Simulation summary

As measured, Pb (Fm-3m) at ambient pressure has a Poisson's ratio of 0.44 (cast), a longitudinal speed of sound of 2160 m/s (293 K), a transverse speed of sound of 0.7 km/s (isotropic) and a Debye temperature of 88 K (approximate value). As measured, Pb (fcc, Fm-3m) at ambient pressure has a C44 of 14.98 GPa (single crystal, 296 K). At the PBEsol level, Pb (Fm-3m) (at 4 GPa) shows a C44 of 26.57 GPa, a VRH Poisson's ratio of 0.390, a polycrystalline P-wave velocity of 2.652 km/s, a polycrystalline shear wave velocity of 1.127 km/s and a ΘD (elastic) of 124.9 K.
At the WC level, In3Pt2 (No. 164) shows a formation energy of -0.5 eV/atom.
According to PBEsol, L12 PbPd3 (remark: without LO-TO splitting) has a highest-frequency Γ mode without LO–TO splitting of 188 cm⁻¹.
According to PBE, ordered In0.5Al0.5N (No. 160) (-1.6% biaxial strain parallel to (0001)) has an average electron effective mass of 0.14 m0.